* C21H16Cl2O [C2/c]: r2SCAN+rVV10 d_NN(C–H) 1.08 angstrom, d_NN(C–O) 1.24 angstrom, smallest carbon–carbon separation d_min 1.36 angstrom, d_NN(C–Cl) 1.73 angstrom
* K2SbF6 [P42/mnm]: r2SCAN shifted to the HSE06 gap theoretical absorption onset energy minus bandgap 0.17 eV, photon energy at which the direct absorption coefficient reaches 10 μm⁻¹ 1.69 eV, direct-transition absorption coefficient α(589 nm) 0.00 per μm, maximum theoretical PV efficiency for a 0.5-micrometer-thick absorber (direct absorption only) 4.8 %
* zirconium tin telluride ZrSnTe [P4/nmm]: DFT-r2SCAN Zr 4d partial density of states at the Fermi level per eV per Zr atom 0.50, Sn 5s partial density of states at the Fermi level per eV per Sn atom 0.014, Sn 5p partial density of states at the Fermi level per eV per Sn atom 0.077, Te 5s partial density of states at the Fermi level per eV per Te atom 0.004, Te 5p partial density of states at the Fermi level per eV per Te atom 0.041
* Pt5ZnAs [P4/mmm]: DFT-r2SCAN absorptive part of the interband relative permittivity at 3 eV 13, absorptive part of the interband relative permittivity at 5 eV 6.4
* palladium gold germanide Pd3Au2Ge [Cmmm]: DFT-r2SCAN CIELAB lightness 80, CIE a* 0.00, CIELAB yellow-blue coordinate b* 7, chroma C* 7
* intermetallic BaSrGaAl [Amm2]: DFT-r2SCAN V_zz(Ba) -3.40 ×10²¹ V/m², Ba quadrupolar asymmetry parameter η_Q 0.86, absolute value of eQV_zz/h at the barium nucleus 19.4 MHz, highest zero-field quadrupole resonance frequency of the Ba nuclei 10.8 MHz, V_zz(Sr) 2.31 ×10²¹ V/m², Sr quadrupolar asymmetry parameter η_Q 0.15
* sodium erbium plutonium oxide Na2ErPuO6 [R-3]: DFT-r2SCAN total magnetic moment without the 4f contribution 0.00 μB per formula unit
* magnesium zinc oxide Mg2ZnO3 [Cmc21]: DFT-r2SCAN V_zz(Mg) 0.41 ×10²¹ V/m², Mg quadrupolar asymmetry parameter η_Q 0.15, absolute value of eQV_zz/h at the magnesium nucleus 1.98 MHz, highest zero-field quadrupole resonance frequency of the Mg nuclei 0.592 MHz, V_zz(Zn) 1.19 ×10²¹ V/m², Zn quadrupolar asymmetry parameter η_Q 0.05
* Si2HI [P21]: r2SCAN+rVV10 electron effective mass along the b axis 0.12 m_0, conduction-band effective mass along a 1.2 m_0, effective electron mass along c* 17 m_0
* C12H12ClCuN4O4S4 [P-1]: r2SCAN+rVV10 electron effective mass m_e* at 9° to [110] 6.5 m_0, electron effective mass m_e* at 10° to [1−10] 11 m_0
* rhodium platinum boride RhPt3B2 [C2/m]: DFT-r2SCAN density of states at the Fermi level 0.35 per eV per atom
* intermetallic Ti3Ir4Al8 [Fm-3m]: DFT-r2SCAN Ti 3d partial density of states at the Fermi level per eV per Ti atom 0.79, Ir 5d partial density of states at the Fermi level per eV per Ir atom 0.22, Al 3p partial density of states at the Fermi level per eV per Al atom 0.15
* intermetallic Ti6PdZn [Pm-3]: DFT-r2SCAN density of states at the Fermi level 1.00 per eV per atom
* gallium zirconium bromide GaZrBr5 [C2/c]: DFT-HSE06 theoretical band gap 2.6 eV
* ordoñezite (zinc antimonate): DFT-r2SCAN average Bader volume of Zn 8.5 Å³, average Bader volume of Sb 9.0 Å³, average Bader volume of O 12.6 Å³
* AcInPuO6 [P-31c]: r2SCAN+U Pu atomic magnetic moment μ(Pu) 2.17 μB, O atomic magnetic moment μ(O) -0.09 μB
* Sb2S6O21 [P-1]: r2SCAN+rVV10 C45 -4.1 GPa, C46 -5.8 GPa, C56 -7.3 GPa
* aluminum metaphosphate [Cc]: DFT-r2SCAN distance to the convex hull 12 meV atom⁻¹, cohesive energy 5.57 eV atom⁻¹, theoretical density 2.88 g cm⁻³; vs experimental value: AlP3O9 (phase not stated): density 2.779 g/cm³ (298 K, tetragonal)
* AuSnAsTe3 [P21/m]: r2SCAN+rVV10 number of 5d electrons per gold atom in filled states 9.7, occupied Au 5d band centre relative to the VBM -4.41 eV, number of 5s electrons per tin atom in filled states 1.9, occupied Sn 5s band centre relative to the VBM -6.25 eV, number of 5p electrons per tin atom in filled states 2.0, occupied Sn 5p band centre relative to the VBM -3.69 eV
* V2TaSe2S4 [P3m1]: r2SCAN+rVV10 volume per atom 20 Å3/atom
* rubidium silver iron bromide RbAgFeBr5 [C2/c]: r2SCAN+U+rVV10 hole effective mass at 3° from the c axis 1.2 m_0, effective hole mass parallel to b 7.0 m_0, hole effective mass at 3° from the normal to the bc plane 12 m_0
* VNi4Ga [C2/m]: DFT-r2SCAN rigidity modulus 78.4 GPa, E 209 GPa, ν 0.33, theoretical density 8.72 g cm⁻³, incompressibility K 209 GPa, universal elastic anisotropy index 1.3
* spinel CdLu2Se4: r2SCAN+rVV10 dE_g/dP -18.6 meV/GPa, theoretical ∂E_g/∂(ln V) 1.18 eV, theoretical logarithmic volume derivative of the minimum direct bandgap 1.18 eV, incompressibility K 63.3 GPa
* strontium palladium antimonide Sr2Pd2Sb3 [Cmcm]: r2SCAN+rVV10 d_NN(Pd–Sb) 2.71 angstrom, d_NN(Sr–Pd) 3.16 angstrom, d_NN(Sr–Sb) 3.28 angstrom
* intermetallic Zr2WZn [P4/mmm]: DFT-r2SCAN V_zz(Zr) 3.43 ×10²¹ V/m², Zr quadrupolar asymmetry parameter η_Q 0.00, absolute value of eQV_zz/h at the zirconium nucleus 14.6 MHz, highest zero-field quadrupole resonance frequency of the Zr nuclei 4.38 MHz, V_zz(W) 20.6 ×10²¹ V/m², W quadrupolar asymmetry parameter η_Q 0.00
* lithium rhodium phosphide Li2Rh2P [P4/mbm]: DFT-r2SCAN average Bader volume of Li 3.6 Å³, average Bader volume of Rh 23.6 Å³, average Bader volume of P 18.9 Å³
* yttrium vanadium fluoride YVF7 [P21/c]: r2SCAN+U V_zz(Y) 4.96 ×10²¹ V/m², Y quadrupolar asymmetry parameter η_Q 0.75, V_zz(V) 8.31 ×10²¹ V/m², V quadrupolar asymmetry parameter η_Q 0.05, absolute value of eQV_zz/h at the vanadium nucleus 10.4 MHz, highest zero-field quadrupole resonance frequency of the V nuclei 2.24 MHz
* VCo4Zn3 [I4/mmm]: DFT-r2SCAN average Bader volume of V 9.7 Å³, average Bader volume of Co 12.4 Å³, average Bader volume of Zn 11.5 Å³
* CuLa3SiS7 [P63]: r2SCAN shifted to the HSE06 gap real part of the refractive index at 589 nm with the electric field perpendicular to c 2.69, n (E ∥ c, λ = 589 nm) 2.59
* intermetallic HfNiPd [Amm2]: DFT-r2SCAN number of 5d electrons per hafnium atom in filled states 3.0, occupied Hf 5d band center relative to the Fermi level -2.93 eV, number of 3d electrons per nickel atom in filled states 8.9, occupied Ni 3d band center relative to the Fermi level -1.81 eV, number of 4d electrons per palladium atom in filled states 9.2, occupied Pd 4d band center relative to the Fermi level -3.99 eV
* cobalt nickel germanide CoNi9Ge2 [P4/mmm]: DFT-r2SCAN C11 309 GPa, C12 166 GPa, C13 167 GPa, C33 302 GPa, C44 121 GPa, C66 126 GPa
* Mn2CoAl [P4mm]: DFT-r2SCAN ħω_p (intraband, unscreened) 3.77 eV, smallest principal value of unscreened ħω_p 2.61 eV, lowest plasmon energy 16.53 eV, solar absorptivity of the opaque material 49 %, daylight transmittance of a 10 nm film 23 %, spectral width of the hyperbolic regime 0.00 eV